Compound & System & Theory & Post-reaction bond distance R(Zr-N) of the newly formed bond [Å] & Post-reaction bond distance R(N-Si) of the newly formed bond [Å] \\
\hline
bare β-Si3N4(0001) & reaction ZrCp(NMe2)3 → Zr(C5H5)(NMe2)2* + NMe2* (dissociative adsorption), lateral cell size 1.50 nm² & r2SCAN+rVV10 & 2.41 & 1.73 \\